At the HSE06 level, a (110)-oriented MgRhPdZn surface (space group F-43m) (8.6 Å thick film) (remark: doubtful: it includes the strain energy of another functional's geometry) shows a surface energy of 1.49 J/m2.
At the r2SCAN level, a (11-20)-oriented Ga4BP4Sb surface (space group R3m) (7.6 Å thick film) shows an ionization energy of 5.01 eV.
At the r2SCAN level, Fe4Al3 (space group I4/mmm) shows a volume of 12.7 Å³/atom.
According to MACE-MPA-0 (machine-learned potential), ε-Fe5Al8 has an energy of formation of -0.28 eV/atom.
At the LDA level, a (100)-oriented CdHg4SSe4 surface (space group I-4m2) (4.3 Å thick film) shows an electron affinity of 4.37 eV.
At the r2SCAN level, a neutral Pd interstitial in Pt4PdS8 (space group R-3m) (26-atom cell) shows a largest shift of a host atom of 2.092 Å.
According to r²SCAN+D3(BJ)-ATM, Ga substituting for B in Y2Ru2BSi2 (space group C2/m) (1 in 4) has a substitution energy of 1.73 eV.
At the EAM (force field) level, TiCu8 (space group I4/mmm) shows a volume of 12.4 Å³/atom.